Computed values

PET-OMAD-S+D3(BJ) (machine-learned potential) predicts that SnCl4 (tin chloride) in I-42m has a lowest optical phonon at the zone centre (negative if imaginary) of 67.70 cm⁻¹.

PBEsol gives the Ca-Ti-Ga compound CaTi2Ga4 in I4/mmm an elastic constant C44 of 62.11 GPa, a Poisson's ratio (Hill average) of 0.248, a longitudinal speed of sound in a polycrystal of 5.330 km/s, a transverse speed of sound in a polycrystal of 3.084 km/s and an elastic Debye temperature of 394.2 K.

HSE06 gives Ce2N2S in P-3m1 (on the lattice of Ce2N2Se) a lowest optical phonon at the zone centre (negative if imaginary) of 107.1 cm⁻¹.

AM05 gives LiLaNI in R3m a formation energy of -1.3 eV/atom.

PBEsol predicts that La2BiAs (lanthanum bismuth arsenide) in R-3m has a calculated band gap of 0.0 eV.

PBEsol predicts that ordered Sr0.5Ca0.5PtGe3 in Amm2 has a bulk modulus of 91 GPa.

HSE06 gives Cs4Zn2SnSi in Amm2 a density of 4.004 g/cm³, a mean distance to the nearest neighbour of 3.145 Å, a lattice constant a of 6.877 Å, a lattice constant b of 11.91 Å, a lattice constant c of 8.192 Å and a mean distance from Si to its 2 nearest neighbours of 2.364 Å.

r2SCAN+D3(BJ) gives C2N2 in Pbca (at 1 GPa) a volume of 15 Å³/atom.

HSE06 predicts that the Ti-Co-Al compound TiCoAl in I4mm has a density of states within about 0.2 eV of the Fermi level of 0.552 states/eV per atom, a mean Fermi velocity of 3.151 10⁵ m/s, a shear modulus (Hill average) of 86.53 GPa, a Young's modulus (Hill average) of 220.2 GPa, an elastic constant C11 of 303.2 GPa and an elastic constant C12 of 73.26 GPa.

MS-B86bl predicts that VPbO2 (vanadium lead oxide) in R-3m has a density of states within about 0.2 eV of the Fermi level of 0.555 states/eV per atom, a mean Fermi velocity of 3.096 10⁵ m/s, a spin polarisation near the Fermi level of 85.78 % and a largest spin moment on one atom of 1.737 μB.

vdW-DF2 gives PdCoO2 delafossite (-1.2% biaxial strain in the (0001) plane) a volume of 11 Å³/atom.

MACE-MPA-0 (machine-learned potential) gives BaBiPO6 in P312 (remark: without LO-TO splitting) a highest zone-center phonon of 642 cm-1.